* MoO3·H2O [No. 14]: r2SCAN high-frequency dielectric constant 4.43